First-principles data

Formula  Symmetry  System  Method  Remark  Result
Heusler Co₂ZrAl  -  -  r2SCAN meta-GGA  -  calculated density 6.98 g/cc; formation energy ΔEcp relative to the most competing phases -86 meV atom⁻¹; crystal binding energy relative to isolated atoms 5.20 eV/atom; DOS at the Fermi level 0.24 per eV per atom
FeNiP6  Pn-3  -  r2SCAN meta-GGA  -  mean atomic volume 14.4 A^3/atom
AlHf₄N₅  #156  -  a learned potential, on a structure that the potential relaxed and DFT didn't  -  mean atomic volume of the structure optimised with a machine-learned potential and not with DFT 11.50 A^3/atom; MLIP formation energy (MLIP-relaxed structure, no DFT relaxation) -1.676 eV/atom; energy relative to competing phases from a machine-learning potential, on a geometry optimized with the potential but not with DFT 174 meV atom⁻¹
CuMgTeSe3O10  P1  -  r2SCAN+U+rVV10  -  formation energy from the elements -1.20 eV/atom
GdY₂Sc₂ZrO₁₂  #8  -  r2SCAN meta-GGA  -  formation energy from the elements -3.22 eV/atom
B2 YRh  #221  -  r2SCAN meta-GGA  -  net magnetic moment μ 0.00 μB/atom
Sr2Ni9B  P6/mmm  -  r2SCAN meta-GGA  -  calculated density 7.29 g/cc; formation energy ΔEcp relative to the most competing phases 36 meV atom⁻¹; crystal binding energy relative to isolated atoms 4.38 eV/atom; DOS at the Fermi level 0.66 per eV per atom
modified spinel Mg₂SiO₄  -  -  r2SCAN meta-GGA  -  area-weighted mean surface energy from the Wulff construction 1.70 J/m2; flatness of the minimum-surface-energy crystal shape 1.04; elongation of the Wulff shape 1.04; equilibrium crystal shape (ECS) sphericity Ψ 0.93; formation energy E_f of 5 nm NPs -2.909 eV/atom
HfTi3Ru4  Im-3m  (211) surface  r2SCAN meta-GGA  -  surface energy γ 2.85 J/m2
Zn₂₀BeS₂₀  #1  -  r2SCAN meta-GGA  -  incompressibility 70 GPa
LiGaO₂  #141  -  r2SCAN+rVV10  -  formation energy from the elements -2.21 eV/atom
Zn₃Al₄O₉  #160  -  HSE06 hybrid DFT  -  formation energy from the elements -2.45 eV/atom
Cs₂LuMg₂ScSe₆  #14  -  r2SCAN+rVV10  -  mean atomic volume 29.5 A^3/atom
Ba₄Mo₁₄N₂₁  #174  -  r2SCAN meta-GGA  -  incompressibility 217 GPa
CuTa12Mo11O48  P1  -  r2SCAN+U  -  incompressibility 212 GPa
CrB-type YSi  #63  -  DFT (PBEsol)  -  modulus of rigidity 70 GPa; elastic modulus (E) 168 GPa
Sc6(CN2)3N4  C2/m  -  r2SCAN meta-GGA  -  formation energy from the elements -1.34 eV/atom
ScZr2Pd2  I4/mmm  -  PBEsol, with faces that a learned potential relaxed and DFT didn't  -  nanoparticle formation energy ΔEf at a size of 5 nm, using slab models relaxed only with a machine-learned interatomic potential -0.376 eV/atom
La₅CoGa₂  #55  -  r2SCAN meta-GGA  -  modulus of rigidity 16 GPa; elastic modulus (E) 42 GPa
Ni₃Pt₂Ga₁₀  #127  -  r2SCAN meta-GGA  -  modulus of rigidity 56 GPa; elastic modulus (E) 147 GPa
ZrTc4Ge2  C2/m  -  r2SCAN meta-GGA  -  net magnetic moment μ 0.00 μB/atom
Ta₃VSb₁₂O₃₂  #1  -  DD-r2SCANH with spin-orbit coupling  -  calculated band gap Eg 3.02 eV
RbRu₂O₆  #162  -  r2SCAN meta-GGA  -  formation energy from the elements -1.19 eV/atom
SnGe₂F₈  #14  -  HSE06 hybrid DFT  -  calculated band gap Eg 5.15 eV
CaBeO₂  #122  -  r2SCAN meta-GGA  -  calculated band gap Eg 5.48 eV
Ni₁₁Ge₃S₂  #139  (001) surface plane  r2SCAN+rVV10  -  surface energy γ 0.25 J/m2
Ta₃Re₂  #139  -  revTPSS  -  formation energy from the elements -0.39 eV/atom
ordered Rb₀.₅Li₀.₅BaHgSeSF  #12  (150) surface plane  r2SCAN+rVV10  -  surface energy γ 0.49 J/m2
Ta₅NbC₆  #12  (131) surface plane  r2SCAN meta-GGA  -  work function Φ 3.57 eV
La4Te3S3  Pmc21  -  r2SCAN+rVV10  -  formation energy from the elements -2.18 eV/atom
Ba5SiB2N6  Imm2  (001) surface  r2SCAN+rVV10  may be polar  surface energy γ 0.79 J/m2
Dy₅Tc(BO₃)₆  #2  -  r2SCAN meta-GGA  4f moments left out; the magnetic order is undecided  largest atomic magnetic moment 1.25 Bohr magnetons; magnetic polarization J 0.07 T; E(lowest non-FM order) − E(FM) -0.2 meV per magnetic atom